copper magnesium oxide (CuMgO2) in Pmma
functional: r²SCAN+U
G-modulus: 93 GPa
Young's modulus E: 234 GPa